DFT results

r2SCAN (VASP, relaxed, spin orbit: False) predicts that substitutional In on Si site 4 (2 Ti and 4 Si neighbors) in layer 2 of the a-Ti0.50Si0.50/Si interface (sample 3) has a segregation energy relative to the bulk of -1.29 eV, an electron Schottky barrier shift ΔφBn of 0.135 eV and an added volume ΔV from the dopant of 9.90 Å³. r2SCAN (VASP, relaxed) predicts that substitutional Se_Si on the film side of the a-Ti0.50(Si,Ge)0.50/Si0.5Ge0.5 interface (wide sample 9, site 20, coordination: 6 Ti + 1 Si) has a segregation energy relative to the bulk of -2.33 eV, an electron Schottky barrier shift ΔφBn of -0.0156 eV and an added volume ΔV from the dopant of 1.71 Å³. PET-MAD (a learned potential) predicts that O2 on an adsorbate-free tungsten monolayer supported on the ruthenium (0001) surface has an O2 dissociation barrier height of 0.00 eV and an O2 adsorption energy (dissociative) of -10.1 eV. OrbMol (a learned potential, on PBE0 structures) gives the AlCl + H3C–SiH3 insertion reaction an energy of the insertion transition state relative to the free reactants of 187.40 kJ/mol, an energy of reaction of -62.45 kJ/mol and a S–T gap of the attacking species of 100.79 kJ/mol. MP2 (PySCF, basis: jun-cc-pV(Q+d)Z) predicts that the insertion reaction In(CH3) + H3Si–Cl → H3Si–In(CH3)–Cl has a binding energy of the pre-reaction complex of 14.80 kJ/mol, an energy of the insertion transition state relative to the free reactants of 59.61 kJ/mol and an energy of reaction of -58.65 kJ/mol. PET-MAD (a learned potential) gives S hopping along Ge(for Si⁰)-Si²⁺-NH(for O) at a Si(111)/SiO2 interface, model C (entry 45: Si-Si 2.42 Å, Si-O-Si 139°) a final-state energy relative to the initial state of the hop of 1.74 eV and an energy barrier for the hop of 2.91 eV. r2SCAN (VASP, relaxed, k points: 4, spin orbit: False) predicts that the indium dopant replacing silicon at site 1 of atomic plane 4 (coordinated by 4 Si) at the interface between silicon and amorphous Pt0.50Si0.50, sample 1 has a segregation energy relative to the bulk of -0.217 eV, an electron Schottky barrier shift ΔφBn of -0.127 eV and an added volume ΔV from the dopant of 10.2 Å³. PET-MAD (a learned potential) predicts that the O/Mo(110) system after a total O2 exposure of 300 L at T = 600 K has an E_ads of the last O atoms of -4.18 eV and an average E_ads of O of -4.62 eV. HSE06 (VASP, on a learned potential's structure) predicts that O diffusion via Ge(Si⁰ site)→Si²⁺→BH(O site) in Si(001)/SiO2 interface model A (entry 20, d(Si–Si) = 2.36 Å, ∠Si–O–Si = 139°) has a final-state energy relative to the initial state of the hop of -1.32 eV and an energy barrier for the hop of 1.67 eV. PET-MAD (a learned potential) gives O hopping along Si¹⁺-O-Si³⁺ at a Si(001)/SiO2 interface, model B (across 31: Si-O-Si 167°) at +7.5% strain a final-state energy relative to the initial state of the hop of 0.000 eV and an energy barrier for the hop of 2.03 eV. a tunnelling model on r2SCAN (VASP, relaxed) gives the boron dopant replacing silicon at site 1 of atomic plane 3 (coordinated by 4 Si) at the interface between silicon and amorphous Ti0.50Si0.50, sample 25 a log10(contact resistivity in ohm-cm²) of -9.16. LDA (SIESTA, on a learned potential's structure, single-ζ) predicts that a Σ3(110) twist grain boundary in Co with vacancies at both the loose site and the tight site has a specific grain boundary resistance of 0.638 fΩ m².